Computed values

G0W0@ωB97X-D3(BJ)//ωB97X-D3(BJ) predicts that gaseous CoFCl(tmeda) (name: chlorofluoro(tetramethylethylenediamine)cobalt) (remark: not checked against measurements) has a binding energy of occupied level 13 (counted from the highest, with levels of like energy grouped) of 11.2 eV, a binding energy of occupied level 14 (counted from the highest, with levels of like energy grouped) of 11.3 eV, a binding energy of occupied level 15 (counted from the highest, with levels of like energy grouped) of 11.6 eV, a binding energy of occupied level 16 (counted from the highest, with levels of like energy grouped) of 11.7 eV, a binding energy of occupied level 17 (counted from the highest, with levels of like energy grouped) of 11.9 eV and a binding energy of occupied level 18 (counted from the highest, with levels of like energy grouped) of 12.1 eV.
r2SCAN+rVV10 on rescaled rev-vdW-DF2 geometries predicts that subsurface interstitial F under the Si/Ti-terminated Ti5Si3(0001) surface (the most weakly bound atom of an adsorbed layer of 4.2 F atoms/nm² (2 per cell), with the others left on the surface, most stable site up to 2.15 Å deep) (remark: the same calculation in rev-vdW-DF2 missed its lab check on pure metals; the slab may have a lower magnetic state; run without spin, though it may be magnetic) has an energy relative to F on the surface of 0.61 eV.
harmonic transition-state theory on RPBE//rev-vdW-DF2 gives the reaction Ru(cymene)(tmm)* → Ru(CH2C(CH)CH2)(cymene)* + H* on Ru(0001) precovered with 5.0 O per nm² (1.59 nm² cell, cymene: p-cymene, tmm: trimethylenemethane) (remark: the barrier may be too low, as DFT didn't follow the whole path; any barrier to entering the layer is left out; may be too fast, as any rise to the separated fragments isn't counted) a log10 of the reaction probability per collision from the gas (300 °C, if the layer doesn't block it) of -22.1.
r2SCAN meta-GGA predicts that an O atom (bonded to 1 In and 2 Ga; to 1 In and 3 Ga without the defect; 3.20 Å from the defect) at an O vacancy (charge +2; the missing O was bonded to 2 In and 1 Ga; nearest metals In at 2.1 Å, Ga at 2.2 Å, In at 2.5 Å, In at 2.9 Å and In at 3.1 Å) in a-InGaO (In:Ga = 1:2) (remark: such values missed their lab check; a learned potential made the glass; includes a lasting rearrangement of the glass; the sign means little, as η is near 1) has a quadrupole coupling C_Q of ¹⁷O of 3.85 MHz and a field-gradient asymmetry η of 0.96.
r2SCAN on r2SCAN+rVV10 geometries gives the reaction Hf-O + NH3 → Hf-NH2 + H-O of one molecule with one Hf-O bond in La2Hf2O7 in non-crystalline form (attack on Hf with 6 O ligands, at one bond of length 2.03 Å selected for a low TS, leaving O attached to 1 Hf and 3 La at 87°, 95° and 96° relative to the bond) (remark: the same calculation in r2SCAN+rVV10 missed its lab check on reaction energies; a learned potential made the glass; other bonds change too; the search is unsure in glasses with a metal; the attacked bond doesn't fully break) a reaction energy (from the free gas and the empty glass, negative if favourable) of 0.66 eV.
r2SCAN + one-dimensional multiphonon theory with HSE06 coupling gives the P(N)-F(i) associate in gallium(III) nitride (GaN) (spin state with total moment 1 μB for defect charge +2 and 0 μB for defect charge +1, metastable form of the defect at charge +1) (remark: it has rearranged away from the named sites; one charge is never the lowest (negative U); other routes probably dominate; depends on where the coupling is taken; such values missed their lab check badly, and real capture can be far faster) a direct multiphonon capture cross-section at 300 K (electron capture at charge +2) of 1.6e-16 cm².
r2SCAN meta-GGA gives the C(N)-Ge(Si) associate in beta-trisilicon tetranitride (ground-state structure at each charge state q) (remark: not checked against measurements) a relaxation volume (charge +1, Fermi level at the valence band top) of 5.3 Å³, a relaxation volume (charge +1, Fermi level at the conduction band bottom) of 7.6 Å³, a slope of the formation energy with tensile biaxial strain in the (001) plane (charge +1, Fermi level at the valence band top) of -324 meV/%, a slope of the formation energy with tensile strain under uniaxial stress along [100] (charge +1, Fermi level at the valence band top, minimum over orientations) of -100 meV/% and a slope of the formation energy with tensile strain under uniaxial stress along [100] (charge +1, Fermi level at the valence band top, maximum over orientations) of -83 meV/%.
r2SCAN meta-GGA predicts that an In atom (neighbours O at 2.06, 2.11, 2.20, 2.28 and 2.60 Å; nearest metal In at 3.23 Å; 2.1 Å from the defect) at an O vacancy holding one H (charge 0; as H on metal; the missing O was bonded to 2 In and 2 Zn; nearest metals Zn at 2.0 Å, In at 2.1 Å, In at 2.1 Å, Zn at 3.2 Å and Zn at 3.5 Å) in amorphous 5:1:3 indium-gallium-zinc oxide (remark: a learned potential made the glass; it may ionize in a larger cell; this form is never the stable one in HSE06) has a net s spin on the atom (in its PAW sphere) of 0.038 electrons, a net p spin on the atom (in its PAW sphere) of 0.024 electrons and a net d spin on the atom (in its PAW sphere) of 0.007 electrons.